DFT results

amorphous SiO2 with a surface OH density of 4.1 nm⁻², P atom (in a molecule with no bond to the surface; bonded to 3 O and C) of intact adsorbed BuPO3H2, adsorption density 0.69 nm⁻² by HSE06 ΔSCF on r2SCAN+rVV10 geometries (remark: not checked against measurements; one small patch, and a learned potential made the glass; the surface is metastable, as it has a lower form) → core-level P 2p3/2 binding-energy shift (relative to P bonded to 3 O and C in gaseous BuPO3H2) 0.16 eV